formula & symmetry & functional & net moment [μB per atom] \\
\hline
PaPt2In & Amm2 & DFT (r2SCAN) & 0.0 \\